Compound  Symmetry  Case  Method  Remark  Result
LaRhH6 (lanthanum rhodium hydride)  R-3m  -  DD-r2SCANH  -  calculated minimum direct energy gap 3.455 eV
CdS2Se3Zn4  R3m  -  Stillinger-Weber (force field)  without LO-TO splitting  highest Γ-point phonon frequency 434 cm^-1
Ti3Ni4Ge4 (titanium nickel germanide)  Immm  -  r²SCAN  -  DOS near E_F (about ±0.4 eV) 0.551 states/eV per atom
NaCaLuH6 (sodium calcium lutetium hydride)  P-6  -0.8% (11-20) biaxial strain  HSE06  doubtful  average electron effective mass 1.01 m0
Mn-Co-Pd-Pt compound MnCo2Pd4Pt  Fmm2  -  r²SCAN  -  V/N 14 Å³ per atom
Pd-Ni-Sn compound PdNiSn  P4/nmm  -  PBEsol  -  V/N 16 Å³ per atom
Ag2CuSnTe4  C2  -  LDA  doubtful: it includes the strain energy of another functional's geometry  E − E(I-42m ordering) -7.173 meV per atom
Ba-Nd-Pt compound BaNdPt4  F-43m  -  PBEsol  -  calculated density 14.99 g/cm³; mean NN distance 2.902 Å; lattice constant a 7.777 Å; average nearest-neighbor distance at the 16-coordinate Nd site 3.259 Å
Ni-Ir-Cu compound NiIrCu6  P4/mmm  -  PET-OMat-S (machine-learned potential)  -  V/N 12 Å³ per atom
Ca3MgAl16  Pm  -  r²SCAN  -  DOS near E_F (about ±0.4 eV) 0.417 states/eV per atom
Br6C18  Fdd2  under an applied pressure of 3 GPa  GW (G0W0@PBEsol)  -  calculated minimum direct energy gap 2.201 eV
Ge3Se2SnTe2  Pm  -  LDA  doubtful: it includes the strain energy of another functional's geometry  ΔH_f -0.2 eV/atom
C4H4O2  P-1  under an applied pressure of 2 GPa  LDA  doubtful  harmonic average of the effective mass of holes over crystal directions 2.650 m0
GaInSe3TeZn  P1  ordering with P1 symmetry, 100% of pairs unlike  HSE06  -  calculated VBM–CBM gap 2.0 eV
C20H8S2  P21/c  -  r2SCAN+D3(BJ)-ATM  doubtful  harmonic average of the effective mass of holes over crystal directions 2.692 m0
Cd5Mg2Te7  R3m  -2.4% uniaxial strain along [0001], other dimensions held  r²SCAN  -  harmonic average of the effective mass of holes over crystal directions 0.315 m0; E_strain 4.503 meV per atom; tension-positive uniaxial stress -1.599 GPa
InGa4Al2N7 (indium gallium aluminum nitride)  R3m  -  MACE-MPA-0 (machine-learned potential)  -  elastic stiffness coefficient c44 74.75 GPa; Hill-averaged Poisson ratio 0.262; empirically estimated Vickers hardness 13.73 GPa; longitudinal sound speed in the polycrystalline material 7.215 km s⁻¹; transverse sound velocity v_t of the polycrystalline aggregate 4.095 km s⁻¹; Debye temperature from elastic constants 593.1 K
Hf-Zr-Mn compound HfZr2Mn3  P-3m1  NM calculation  SCAN  doubtful: the average over energy may be far from the value at the Fermi level itself, and can even change the other way  DOS near E_F (about ±0.4 eV) 1.426 states/eV per atom
Mg-Pt-Ag compound Mg4Pt2Ag  R-3m  -  r²SCAN  -  DOS near E_F (about ±0.2 eV) 0.337 states/eV per atom
As2BaO8V  C2/m  +0.5% (001) biaxial strain  PBEsol  -  DOS near E_F (about ±0.4 eV) 0.223 states/eV per atom; spin polarization near E_F 95.84 %; largest local magnetic moment (spin contribution) 0.746 μB; E_strain 0.255 meV per atom; avg. in-plane stress (+ = tension) 0.733 GPa
BrF2I3Na2  I4mm  -  PBEsol  -  lowest zone-centre optic mode frequency (negative when imaginary) 30.65 cm^-1
As4SSc4Zn  R3m  uniaxial strain ε = -0.5% along [11-20]  r²SCAN  doubtful  harmonic average of the effective mass of holes over crystal directions 2.040 m0
GeTa2Se4  C2/m  -  r²SCAN  -  calculated density 8.255 g/cm³; mean NN distance 2.649 Å; lattice constant a 14.76 Å; unit-cell parameter b 3.489 Å; unit-cell edge length c 6.283 Å; cell angle beta (conventional cell) 111.1 deg
BrI3La2O4Y2  I4mm  -  MACE-MPA-0+D3(BJ) (machine-learned potential)  -  ΔH_f -3.1 eV/atom
La2CuAu3In4  P-4m2  -  PET-MAD-S 1.6 (machine-learned potential)  -  V/N 23 Å³ per atom
C2Ge13Si  Cm  uniaxial strain ε = -1% along [001]  HSE06  -  V/N 19 Å³ per atom
Ti-Ru compound TiRu  Pm-3m  keeping the TiCo lattice  MACE-MPA-0 (machine-learned potential)  without LO-TO splitting  highest Γ-point phonon frequency 258 cm^-1
Nb-Pt-Ag-Pd compound NbPtAg3Pd  C2/m  -  LDA  doubtful: it includes the strain energy of another functional's geometry  ΔH_f -0.1 eV/atom
HfS3SeSn  Cm  uniaxial strain ε = -2.4% along [010]  HSE06+D3(BJ)  doubtful  calculated minimum direct energy gap 1.137 eV
antiperovskite CGaNi3  -  -  MACE-MPA-0 (machine-learned potential)  -  bulk modulus B 168 GPa
cubic Al3Pu  -  +3% (001) biaxial strain  HSE06  doubtful: the cells may be in different spin or electronic states, so their differences needn't come from the stated change  DOS near E_F (about ±0.4 eV) 0.540 states/eV per atom
RbSr2BiO5 (rubidium strontium bismuth oxide)  Immm  -  PBEsol  -  average electron effective mass 0.54 m0